DFT results

Zn2Mg2STe3 (space group Pmm2), +3% uniaxial deformation along [100] by r²SCAN -> E(ε) − E(0) 4.106 meV atom⁻¹, uniaxial normal stress (compression negative) 1.515 GPa
LiRbBr2 (space group Immm), -1.5% uniaxial deformation along [100] by r²SCAN+SOC -> E(ε) − E(0) 0.533 meV atom⁻¹, uniaxial normal stress (compression negative) -0.362 GPa
MoSSe (space group Cm), +2.25% biaxial strain in the (100) plane by CHGNet 0.3.0+D3(BJ) (machine-learned potential) -> E(ε) − E(0) 13.17 meV atom⁻¹, average of the two in-plane principal stresses (tension taken as positive) 4.662 GPa
ScHgRbF6 (space group P312), -1.2% uniaxial deformation along [11-20] by PBEsol -> E(ε) − E(0) 0.223 meV atom⁻¹, uniaxial normal stress (compression negative) -0.300 GPa
L12 Pt3Sn (space group Pm-3m), -2% biaxial strain in the (001) plane by PET-OMat-S (machine-learned potential) -> E(ε) − E(0) 10.27 meV atom⁻¹, average of the two in-plane principal stresses (tension taken as positive) -5.345 GPa
AgCu3Nb6 (space group Amm2), -0.75% (010) biaxial strain by PET-OMat-S (machine-learned potential) -> E(ε) − E(0) 1.540 meV atom⁻¹, average of the two in-plane principal stresses (tension taken as positive) -1.998 GPa
Al3PAs2 (space group P3m1), +0.8% biaxial strain in the (0001) plane by LDA -> E(ε) − E(0) 1.475 meV atom⁻¹, average of the two in-plane principal stresses (tension taken as positive) 1.365 GPa
Si2GeSn (space group Fmm2), +1.5% uniaxial strain along [001] by GFN1-xTB (tight binding) -> E(ε) − E(0) 0.942 meV atom⁻¹, uniaxial normal stress (compression negative) 0.795 GPa
sphalerite-type CdTe, +4.5% [001]/[110] shear strain by PBEsol -> E(ε) − E(0) 4.280 meV atom⁻¹, shear stress component 0.892 GPa
Cu3SbS4 (space group P-43m), +1.2% uniaxial deformation along [111] by HSE06 -> E(ε) − E(0) 0.935 meV atom⁻¹, uniaxial normal stress (compression negative) 1.273 GPa
Ru3As7P5 (space group P1), +3% axial strain along [010] at fixed cross-section by PBEsol -> E(ε) − E(0) 10.84 meV atom⁻¹, uniaxial normal stress (compression negative) 6.502 GPa
ScLuTe2BrCl (space group Pmm2), -3% (001) biaxial strain by r²SCAN+rVV10 -> E(ε) − E(0) 19.40 meV atom⁻¹, average of the two in-plane principal stresses (tension taken as positive) -3.414 GPa
SnLa4Se3 (space group I4/mmm), +1.6% axial strain along [100] at fixed cross-section by MACE-MPA-0 (machine-learned potential) -> E(ε) − E(0) 3.226 meV atom⁻¹, uniaxial normal stress (compression negative) 2.077 GPa
AlPtSr2 (space group R3m), +2% uniaxial deformation along [11-20] by HSE06 (remark: doubtful) -> E(ε) − E(0) 1.761 meV atom⁻¹
tetradymite-type Bi2Se2Te, -1.5% (0001) biaxial strain by LDA -> E(ε) − E(0) 3.430 meV atom⁻¹, average of the two in-plane principal stresses (tension taken as positive) -1.250 GPa
antifluorite Mg2C, +3% biaxial (001) strain at constant perpendicular cell length by BLYP -> E(ε) − E(0) 19.20 meV atom⁻¹, average of the two in-plane principal stresses (tension taken as positive) 7.010 GPa
SrCa3S4 (space group P4/mmm), -0.75% uniaxial strain along [110] by r²SCAN -> E(ε) − E(0) 0.536 meV atom⁻¹, uniaxial normal stress (compression negative) -0.964 GPa
BaYF5 (space group P4/mmm), -2.25% biaxial strain in the (001) plane, other dimensions held by r²SCAN -> E(ε) − E(0) 12.05 meV atom⁻¹, average of the two in-plane principal stresses (tension taken as positive) -6.416 GPa
SnCuLiMgS4 (space group I-4), +3% (001) biaxial strain by rev-vdW-DF2 -> E(ε) − E(0) 5.546 meV atom⁻¹, average of the two in-plane principal stresses (tension taken as positive) 1.480 GPa
Zn2STe (space group P3m1), -2.4% (11-20) biaxial strain by r²SCAN -> E(ε) − E(0) 9.688 meV atom⁻¹, average of the two in-plane principal stresses (tension taken as positive) -2.697 GPa
In2ScYN4 (space group Pmm2), -2% uniaxial deformation along [001] by r²SCAN -> E(ε) − E(0) 5.068 meV atom⁻¹, uniaxial normal stress (compression negative) -6.191 GPa
AlInO3 (space group R3m), -2.4% (11-20) biaxial strain by PBEsol -> E(ε) − E(0) 12.36 meV atom⁻¹, average of the two in-plane principal stresses (tension taken as positive) -7.195 GPa
InCu4La (space group F-43m), +2% (001) biaxial strain by HSE06 -> E(ε) − E(0) 4.784 meV atom⁻¹, average of the two in-plane principal stresses (tension taken as positive) 2.164 GPa
B19 IrMo (space group Pmma), -2% uniaxial deformation along [001] by MACE-MPA-0 (machine-learned potential) -> E(ε) − E(0) 9.623 meV atom⁻¹, uniaxial normal stress (compression negative) -10.49 GPa